DFT results

Formula; Symmetry; Method; Formation enthalpy [eV/atom]
MoCrV₈; C2/m; MACE-MPA-0 (machine-learned potential); -0.04